DFT results

Crystal  Space group  System  Functional  Mean distance from Ge to its 9 nearest neighbours [Å]
ordered ZrSi0.5Ge0.5  #26  1:1 superlattice  r²SCAN  2.758
ordered YSn0.5Ge0.5  #38  3:3 superlattice  r²SCAN  3.025